First-principles data

When a Ga atom (bonded to 5 O; 2.81 Å from the defect) at an O vacancy (charge 0; the missing O was bonded to 1 In, 1 Ga and 1 Zn; nearest metals Ga at 1.8 Å, In at 2.1 Å, Zn at 2.4 Å, Ga at 2.8 Å and Ga at 3.2 Å) in InGaZnO4 in the amorphous phase is calculated with r²SCAN (remark: not checked against measurements; a learned potential made the glass; it may ionize in a larger cell; with the core hole its sign may differ), the initial-state Ga 1s binding-energy shift (relative to its element's mean in the defect-free film) is 0.16 eV and the initial-state Ga 1s binding-energy shift (relative to the same atom without the defect) is 0.05 eV.